Calculated properties

| formula | symmetry | functional | remark | result |
|---|---|---|---|---|
| La₃Rh₂In₂Ga | Amm2, #38 | DFT-PBEsol | - | volumetric mass density 7.971 g/cm³; mean nearest-neighbour distance 2.865 Å; length of lattice vector a 3.981 Å; unit-cell edge length b 12.75 Å; unit-cell parameter c 7.567 Å; mean nearest-neighbour (NN) distance of indium for a coordination number of 10 3.223 Å |
| HfAg₄ | I4/mmm, #139 | DFT-r2SCAN | - | volumetric mass density 11.18 g/cm³; mean nearest-neighbour distance 2.867 Å; mean nearest-neighbour (NN) distance of silver for a coordination number of 10 2.896 Å |
| Fe₂IrRh₃Pt₃ | Cm, #8 | DFT-PBEsol | not the ground state | volumetric mass density 16.14 g/cm³; mean nearest-neighbour distance 2.638 Å; length of lattice vector a 8.440 Å; unit-cell edge length b 3.821 Å; unit-cell parameter c 8.036 Å; conventional unit-cell parameter β 108.0 deg |
| Pb₆Sn₂Te₃S₅ | Cm, #8 | DFT-r2SCAN | - | volumetric mass density 6.949 g/cm³; mean nearest-neighbour distance 2.827 Å; length of lattice vector a 26.99 Å; unit-cell edge length b 4.352 Å; unit-cell parameter c 8.285 Å; conventional unit-cell parameter β 96.26 deg |
| HfZr2S3Se3 | Cm | HSE06+D3 | - | volumetric mass density 5.214 g/cm³; mean nearest-neighbour distance 2.581 Å; length of lattice vector a 13.92 Å; unit-cell edge length b 3.700 Å; unit-cell parameter c 8.976 Å; conventional unit-cell parameter β 107.0 deg |
| Ta2RuPdSn2 | I-42d | DFT-HSE06 | - | volumetric mass density 11.42 g/cm³; mean nearest-neighbour distance 2.646 Å; length of lattice vector a 6.174 Å; unit-cell parameter c 12.31 Å; mean nearest-neighbour (NN) distance of palladium for a coordination number of 8 2.689 Å |
| Ba₂SrTi₂O₇ | Cmmm, #65 | DFT-HSE06 | - | volumetric mass density 5.765 g/cm³; mean nearest-neighbour distance 2.144 Å; length of lattice vector a 5.605 Å; unit-cell edge length b 20.91 Å; unit-cell parameter c 5.604 Å; mean nearest-neighbour (NN) distance of strontium for a coordination number of 9 2.719 Å |
| W6Se3S | Amm2 | r2SCAN+rVV10 | - | volumetric mass density 12.97 g/cm³; mean nearest-neighbour distance 2.586 Å; length of lattice vector a 4.269 Å; unit-cell edge length b 4.270 Å; unit-cell parameter c 19.27 Å; mean nearest-neighbour (NN) distance of sulfur for a coordination number of 4 2.427 Å |